First-principles data

When orthorhombic GdScS3 (Pnma, #62) is calculated with vdW-DF3-opt2, the spin contribution to the Gd magnetic moment is 6.89 Bohr magnetons.